Calculated properties

Formula, Symmetry, Method, Result
Rb2CePa2Te6, No. 12, hybrid DFT (HSE06), computed minimum vertical gap between the valence and conduction bands 0.07 eV
AgMn(SeO4)2, No. 2, r2SCAN shifted to the HSE06 gap, static index of refraction (electronic only) 1.91; optical permittivity ε_opt 3.65; n(589 nm) 1.96; optical birefringence (λ → ∞) 0.091; optical birefringence at 589 nm 0.106; ν_d 27
SrZn6Ga2, P4/mmm, DFT (r2SCAN), formation energy from the elements -0.20 eV/atom
RbSr(BH4)3, Pna21, DFT (r2SCAN), crystallographic density D_x 1.89 g/cc
Gd2UN4, No. 55, DFT (r2SCAN), absolute local spin moment on Gd including SOC 6.85 Bohr magnetons
Sc3Co, No. 62, DFT (r2SCAN), electric field gradient V_zz at Co 6.71 ×10²¹ V/m²; EFG asymmetry parameter η at the Co site 0.44; magnitude of C_Q(Co) 68.2 MHz; frequency of the uppermost Co NQR line 14.3 MHz
Sr2Rh5Zn5, Pmmm, DFT (r2SCAN), Drude plasma energy ħΩ_p 3.77 eV; Fermi velocity v_F (rms) 4.79 ×10⁵ m/s; electrical resistivity times electron MFP 18.2 ×10⁻¹⁶ Ω m²; minimum unscreened plasma frequency 2.90 eV; maximum plasma frequency 4.95 eV; figure of merit ρλ along the optimal transport axis 11.6 ×10⁻¹⁶ Ω m²
Bi2F7, P21/m, r2SCAN+rVV10, average volume of bismuth atoms by Bader partitioning 15.9 Å3; average volume of fluorine atoms by Bader partitioning 14.2 Å3